Computed values

Calculations on K2PbZnF6 (potassium lead zinc fluoride) (Fm-3m) with PBEsol yield an enthalpy of formation of -2.5 eV/atom.

With HSE06, we obtain for MgLaCu2 (P63/mmc) (remark: doubtful: it includes the strain energy of another functional's geometry) an enthalpy of formation of -0.2 eV/atom.

With PET-MAD-S 1.6 (machine-learned potential), we obtain for Be2SrAs2 (beryllium strontium arsenide) (P-3m1) an enthalpy of formation of -0.7 eV/atom.

Calculations on molybdenum diphosphide (C2/m) with SG4 yield an enthalpy of formation of -0.6 eV/atom.

With r2SCAN, we obtain for ordered Sc0.5Ga0.25Al0.25N (P2/m) an enthalpy of formation of -1.5 eV/atom.

Calculations on NaTlS (sodium thallium sulfide) (P3m1) with RPA@r2SCAN yield an enthalpy of formation of -0.8 eV/atom.

With PET-OMat-S+D3(BJ) (machine-learned potential), we obtain for calcium trisulfide (Aea2) an enthalpy of formation of -1.2 eV/atom.

With SCAN, we obtain for WTaSi2 (tungsten tantalum silicide) (P-6m2) an enthalpy of formation of -0.1 eV/atom.

With HSE06, we obtain for ordered MgPb2Te0.5S0.5Se2 (C2/m) an enthalpy of formation of -0.8 eV/atom.

With HSE06, we obtain for ordered In0.5Al0.5As0.75P0.25 (R3m) an enthalpy of formation of -0.5 eV/atom.

With r2SCAN, we obtain for the Ti-Mo-Cu compound TiMoCu2 (Imm2) an enthalpy of formation of 0.2 eV/atom.

With WC, we obtain for ordered SnSb1.5As1.5 (Fmm2) (remark: doubtful: it includes the strain energy of another functional's geometry) an enthalpy of formation of 0.0 eV/atom.

Calculations on the Ti-Ta-Rh compound Ti2TaRh3 (P4/mmm) with HSE06 yield an enthalpy of formation of -0.8 eV/atom.

Calculations on Mg3RuNi2In3 (P-62m) with MACE-MPA-0 (machine-learned potential) yield an enthalpy of formation of -0.1 eV/atom.

With HSE06, we obtain for the V-Mn compound V3Mn (P4/mmm) an enthalpy of formation of 0.2 eV/atom.

Calculations on ordered Hg0.2Zn0.8S0.2Te0.8 (R3m) with HSE06 yield an enthalpy of formation of -0.6 eV/atom.

Calculations on MgZn2WN4 (magnesium zinc tungsten nitride) (I-42m) with PBEsol yield an enthalpy of formation of -0.5 eV/atom.

When HgSe (α, F-43m) is measured, the formation enthalpy is -57.011 kJ/mol (298 K). With HSE06, we obtain for HgSe (P42/mnm) (remark: doubtful: it includes the strain energy of another functional's geometry) an enthalpy of formation of -0.3 eV/atom.

With HSE06, we obtain for Sr2ZnO3 (strontium zinc oxide) (Immm) an enthalpy of formation of -2.3 eV/atom.

Calculations on Nb3B4 (niobium boride) (Immm) with HSE06 yield an enthalpy of formation of -0.9 eV/atom.

With rSCAN, we obtain for ordered Sn0.125Ge0.875 (Pmm2) (remark: doubtful: it includes the strain energy of another functional's geometry) an enthalpy of formation of 0.0 eV/atom.

Calculations on the Ru-Ag-Cu compound Ru3AgCu2 (P4/mmm) with PET-OMAD-S (machine-learned potential) yield an enthalpy of formation of 0.5 eV/atom.

Calculations on ZnHfN2 (zinc hafnium nitride) (I-42d) with MS-B86bl yield an enthalpy of formation of -0.8 eV/atom.

With HSE06, we obtain for Sc2ZrO (P63/mmc) an enthalpy of formation of -1.5 eV/atom.

Calculations on Au5Pd (P4/mmm) with MACE-MPA-0 (machine-learned potential) yield an enthalpy of formation of 0.0 eV/atom.

With rev-vdW-DF2, we obtain for TiNbC (R-3m) an enthalpy of formation of -0.6 eV/atom.

Calculations on AuC4N3 (Ima2) with r2SCAN+D3(BJ) (remark: doubtful: it relaxed to a cell whose proportions differ from the given one's by over 8%) yield an enthalpy of formation of 0.6 eV/atom.

Calculations on the Ta-Nb-V compound TaNbV (Imma) with LDA yield an enthalpy of formation of 0.0 eV/atom.

With PBEsol, we obtain for the Pt-Al-Pb compound PtAlPb (F-43m) an enthalpy of formation of -0.4 eV/atom.

With LDA, we obtain for the Ca-Ag-Zn compound Ca2AgZn (P4/mmm) an enthalpy of formation of -0.3 eV/atom.

With r2SCAN, we obtain for the Pt-Cu-Al compound PtCuAl4 (R-3m) an enthalpy of formation of -0.6 eV/atom.

With OFR2, we obtain for the Zr-Ti-Cu compound ZrTiCu (Imma) (remark: doubtful: it includes the strain energy of another functional's geometry) an enthalpy of formation of 0.0 eV/atom.